Computed values

Crystal & Case & Method & Remark & log10 of the site-normalized net reaction rate in s⁻¹ at 150 °C, with competing channels neglected & log10 of the site-normalized net reaction rate in s⁻¹ at 250 °C, with competing channels neglected & log10 of the site-normalized net reaction rate in s⁻¹ at 350 °C, with competing channels neglected \\
\hline
methylated a-SiO2 (SiOCH model) with 2.8 Si-CH3 and 1.4 OH per nm² & reaction O-H* + Ru(cymene)(chd) → O-Ru(cymene)(chd·H)* (Ru(cymene)(chd) = (1,3-cyclohexadiene)(p-cymene)ruthenium) at a full inhibitor layer of bis(dimethylamino)dimethylsilane (bound by SiMe2(NMe2)2 + H* → SiC4H12N* + C2H7N; 0.7 per nm²), surface cell area 1.45 nm², p = 10 Pa & transition-state theory on HSE06-D3(BJ)//r²SCAN+rVV10 & not checked against measurements; from a constrained structure, not a true saddle; one patch of a glass that a learned potential made; the product can fall back, so it assumes a further step that takes 1 s; the slab may have a lower form; with estimated vibrations & -17.4 & -14.7 & -14.1 \\